Computed values

[PET-OMat-S (machine-learned potential)] IrCo2Ni (P4/mmm) (remark: not the ground state): average volume per atom = 11.9 Å^3/atom
[PET-OMat-S (machine-learned potential)] BiAlPAs (Cc): average volume per atom = 25.8 Å^3/atom
[PET-OMat-S (machine-learned potential)] NiAgCu₄Al₂ (R3m, No. 160), -1.6% [11-20] uniaxial strain: average volume per atom = 13.0 Å^3/atom
[PET-OMat-S (machine-learned potential)] MoWO₅ (Pmc2₁, No. 26) (remark: doubtful: it relaxed to a cell whose proportions differ from the given one's by over 8%): average volume per atom = 16.7 Å^3/atom